compound & space group & theory & optical anisotropy Δn (n_e − n_o) \\
\hline
Pb2SiGeO6 & Fm-3m, no. 225 & AM05 & 0.000 \\
HfNiSi & F-43m & DFT (PBEsol) & 0.000 \\
BiRb6AsS8 & P-43m, no. 215 & DFT (PBEsol) & 0.000 \\
Co4Nb4Si3Ge & P-43m, no. 215 & DFT (PBEsol) & 0.000 \\
Ca4Po3Te & Pm-3m, no. 221 & DFT (PBEsol) & 0.000 \\
PdScLiGe & F-43m, no. 216 & HLE16 & 0.000 \\